Simulation summary

Compound; Space group; System; Functional; Remark; Result
CaHe₂TiF₆; Fm3̄m; lattice fixed to that of CaHe₂ZrF₆; TASK; -; computed band gap 5.67 eV
Ti3Ni3GeSi2; P-62m; -; DFT (LDA); -; density of states within about 0.2 eV of the Fermi level 0.646 states/eV per atom
SrCaAgSb; F4̄3m; -; AM05; doubtful: the gap is so narrow that the bands may be crossed or inverted; computed band gap 0.05 eV
NiGaO3; P63/mmc; +0.5% biaxial strain in the (11-20) plane; DFT-HSE06; doubtful; computed band gap 1.71 eV
KLi₂P; Pmmn; -; DFT-PBEsol; doubtful; static permittivity 11.2
Ni2CuIn3; P-3m1; -; PET-OMat-S (machine-learned potential); -; "elastic constant C44 26.50 GPa; Poisson's ratio (Hill average) 0.373; longitudinal speed of sound in a polycrystal 3.920 km/s; transverse speed of sound in a polycrystal 1.765 km/s; elastic Debye temperature 235.2 K"
ZrTi₂SSe₅; P3m1; -; rVV10; -; "elastic constant C33 44.31 GPa; elastic constant C44 12.27 GPa; Poisson's ratio (Hill average) 0.243"
Sc₂SSeH₂; P3̄m1; -; HISS+SOC; -; computed smallest direct gap 2.115 eV
Ca₃ZnSn₂; P4/mmm; -; BEEF-vdW; -; computed band gap 0.00 eV
BiSbSeTe₂; P2/m; +1.5% uniaxial strain parallel to [010]; rVV10; -; "energy relative to the unstrained cell 1.156 meV/atom; uniaxial stress, positive in tension 0.739 GPa"
BaInGaTe₄; P4̄2m; -; DFT-PBEsol; -; energy of formation -0.76 eV per atom
Ta₂Ti₂CN; P3̄m1; -; DFT (LDA); -; density of states within about 0.2 eV of the Fermi level 0.728 states/eV per atom
Mg₃Ga₃Si₂TaO₁₄; P321; -; r²SCAN+D3(BJ); -; energy of formation -2.70 eV per atom
CoNiCuAl₃; P3m1; -; r²SCAN+rVV10; -; energy of formation -0.46 eV per atom
Pb₃SnO₆; R3̄; -; DFT-r2SCAN; -; volume 14.4 Å³ per atom
ordered Cd₀.₇₅Zn₀.₂₅Se; R3m; -; DFT-PBEsol; without LO-TO splitting; top optical phonon 221 cm⁻¹